First-principles data

| Compound | Symmetry | System | Theory | Remark | E_surf [J/m2] |
|---|---|---|---|---|---|
| GaSbTe | Pnma, no. 62 | (001) surface | r²SCAN | - | 0.30 |
| In7Cl9 | Pa-3, no. 205 | (210) surface | r2SCAN+rVV10 | - | 0.25 |
| Na3Ti8N12 | P-3m1, no. 164 | (02-21) surface | r²SCAN | - | 1.14 |
| corundum-type In2O3 | R-3c, no. 167 | (01-12) surface | r²SCAN | - | 1.32 |
| TiTa2Co2CuInSn2 | Imm2 | (010) surface, no spin | r²SCAN | - | 2.15 |
| Zr8Ru2N5 | P-3m1, no. 164 | (01-13) surface | r²SCAN | - | 1.71 |
| HfZr2N | Cmc2_1, no. 36 | (010) surface | r²SCAN | - | 1.81 |
| La3CuSnS7 | P6_3, no. 173 | (10-11) surface | r²SCAN | may be polar | 0.67 |